Simulation summary

Compound & Symmetry & Case & Method & Remark & Result \\
\hline
alpha-Al2O3 & R-3c & Sc on Al's site, charge -1, 1 unpaired electron, no free-carrier scattering, 1e20 defects/cm³ & r²SCAN + T-matrix and Boltzmann transport & this method missed its lab check on dopants that give free carriers; the defect's scattering is probably a little low; leaves out scattering by the defect's spin or reorientation & average rate of phonon scattering by defects at 2 THz 0.34 ns⁻¹; average rate of phonon scattering by defects at 3 THz 1.9 ns⁻¹; average rate of phonon scattering by defects at 4 THz 7.8 ns⁻¹; average rate of phonon scattering by defects at 6 THz 150 ns⁻¹; average rate of phonon scattering by defects at 8 THz 100 ns⁻¹; average rate of phonon scattering by defects at 12 THz 130 ns⁻¹ \\
monoclinic hafnium oxide & - & Mg in an interstitial position (Mg$_{i}$), charge state +2, free-carrier scattering neglected, defect concentration 1 × 10²⁰ cm⁻³ & PBEsol (partly with r²SCAN force constants) + T-matrix and Boltzmann transport & the same calculation in r2SCAN missed its lab check on dopants that give free carriers; the defect's scattering is probably a little low; the host's anharmonic force constants fit less well than usual & average rate of phonon scattering by defects at 1.5 THz 3.7 ns⁻¹; average rate of phonon scattering by defects at 2 THz 14 ns⁻¹; average rate of phonon scattering by defects at 3 THz 68 ns⁻¹; average rate of phonon scattering by defects at 4 THz 82 ns⁻¹; average rate of phonon scattering by defects at 6 THz 110 ns⁻¹; average rate of phonon scattering by defects at 8 THz 110 ns⁻¹ \\
gallium antimonide (GaSb) & - & Co incorporated on the Ga sublattice (CoGa), q = -1, S = 3/2, without phonon–carrier scattering, n$_{def}$ = 1×10²⁰ cm⁻³ & r²SCAN + T-matrix and Boltzmann transport & this method missed its lab check on dopants that give free carriers; the defect's scattering is probably a little low; leaves out scattering by the defect's spin or reorientation & average rate of phonon scattering by defects at 0.5 THz 0.036 ns⁻¹; average rate of phonon scattering by defects at 1 THz 0.77 ns⁻¹; average rate of phonon scattering by defects at 1.5 THz 8.3 ns⁻¹; average rate of phonon scattering by defects at 2 THz 17 ns⁻¹; average rate of phonon scattering by defects at 3 THz 3.3 ns⁻¹ \\
beta-silicon nitride & P6$_3$/m, no. 176 & Rh incorporated on the Si sublattice (RhSi), charge state +1, free-carrier scattering neglected, defect concentration 1 × 10²⁰ cm⁻³ & r²SCAN + T-matrix and Boltzmann transport & this method missed its lab check on dopants that give free carriers; the defect's scattering is probably a little low; this method makes the pure crystal's conductivity far too high & average rate of phonon scattering by defects at 2 THz 4.7 ns⁻¹; average rate of phonon scattering by defects at 3 THz 150 ns⁻¹; average rate of phonon scattering by defects at 4 THz 380 ns⁻¹; average rate of phonon scattering by defects at 6 THz 150 ns⁻¹; average rate of phonon scattering by defects at 8 THz 160 ns⁻¹; average rate of phonon scattering by defects at 12 THz 140 ns⁻¹ \\